Simulation summary

crystal  symmetry  system  functional  result
Hf3Ru2Ni  #123  in the Hf3Ru2Ir lattice  r2SCAN+rVV10  density of electronic states g(E) within roughly 0.2 eV on either side of the Fermi level 0.678 states/eV per atom
MgYZn4  Immm  -  HISS  density of electronic states g(E) within roughly 0.2 eV on either side of the Fermi level 0.325 states/eV per atom
PtNiCu2Al4  #47  -  BEEF-vdW  density of electronic states g(E) within roughly 0.2 eV on either side of the Fermi level 0.238 states/eV per atom
Zr2TiRh  #123  -  r2SCAN+rVV10  density of electronic states g(E) within roughly 0.2 eV on either side of the Fermi level 1.227 states/eV per atom; Fermi velocity averaged over the Fermi surface 2.652 10⁵ m/s
V3Re5  #123  -  r2SCAN  density of electronic states g(E) within roughly 0.2 eV on either side of the Fermi level 0.712 states/eV per atom
TiPt5P  #123  in the ScPt5P lattice  HSE06  density of electronic states g(E) within roughly 0.2 eV on either side of the Fermi level 0.412 states/eV per atom
VPdGa  #189  -  LDA  density of electronic states g(E) within roughly 0.2 eV on either side of the Fermi level 1.213 states/eV per atom; spin polarization near the Fermi level 11.64 %; largest atomic spin magnetic moment 0.198 Bohr magnetons
Y4AsSbBi2  P2/m  -  LDA  density of electronic states g(E) within roughly 0.2 eV on either side of the Fermi level 0.151 states/eV per atom